Calculated properties

- RbSn2AsBr2 (P-6m2, No. 187), sulfur-for-bromine substitution (S_Br), 1 out of 8: r2SCAN+rVV10 (remark: doubtful: the moment doesn't fit the electron count, so bands are partly filled on this k-mesh) net spin magnetisation per cell 0.556 μ_B, largest on-site spin moment 0.054 μ_B
- MnBi2Se2Te2 (P1), neutral Mn-on-Bi antisite (site 2 of 2), 28-atom cell: rVV10 (remark: doubtful: the moment doesn't fit the electron count, so bands are partly filled on this k-mesh) net spin magnetisation per cell 5.887 μ_B, largest on-site spin moment 4.215 μ_B